Q: What does r2SCAN+rVV10 give for LaCuTeSe (space group P3m1)?
A: The formation energy is -1.3 eV per atom.

Q: What does r2SCAN give for CsTh4Al3Si7 (space group P-6m2)?
A: The density is 6.39 g/cm³, the energy above competing phases is 86 meV/atom, the cohesive energy is 4.95 eV/atom and the states at Fermi level is 0.68 per eV per atom.

Task: estimate the the study of adsorption in BEEF-vdW (on RPBE's structures) result for the (111) surface of Pd6Sn2B (space group Fm-3m) (slab: large).
Answer: spread of the adsorption energy of H over BEEF-vdW's ensemble 0.14 eV, spread of the adsorption energy of S over BEEF-vdW's ensemble 0.27 eV and spread of the adsorption energy of H less that of S over BEEF-vdW's ensemble 0.16 eV

Task: estimate the r2SCAN+rVV10 result for Hg4CdTe5 (space group P3m1).
Answer: bulk modulus 43 GPa

Q: What does HSE06 give for BeGaSiN3 (space group Pna21)?
A: The volume is 9 Å³ per atom.

Task: estimate the derived from HSE06, and from the study of doping limits (r2SCAN, against HSE06's band edges) result for Li2SiTeS2 (space group Cmc21).
Answer: span between the two doping limits 1.78 eV

Task: estimate the the study of a defect in HSE06 (with r2SCAN's lattice and size correction) result for interstitial H in Ca3Ti2O7 (space group Cmc21).
Answer: interstitial hydrogen's donor level below the conduction-band bottom, by HSE06 0.17 eV, defect's acceptor level by HSE06, above the valence-band top 3.91 eV, defect's deepest level by HSE06, from the nearer band edge 0.17 eV and formation energy of interstitial H⁺ at the valence-band top, from H2 gas, by HSE06 -2.18 eV

Task: estimate the r2SCAN result for La2CdAs2P2 (space group P21).
Answer: bulk modulus 66 GPa